Simulation summary

Within GGA-PBEsol, In₅Te₂Se₂S (R3m, No. 160) is found to have an a-axis length of 4.162 Å, a lattice parameter c of 51.69 Å, a volumetric mass density of 6.548 g/cm3, a ⟨d_NN⟩ of 2.905 Å and a separation of the closest pair of atoms of 2.786 Å.
Au5Cu (P-62m) was studied in r²SCAN, where its a-axis length equals 4.959 Å and its lattice parameter c equals 4.714 Å.